Crystal  Space group  Functional  Formation enthalpy [eV atom⁻¹]
Fe5HfP3  P21/m  r2SCAN  -0.6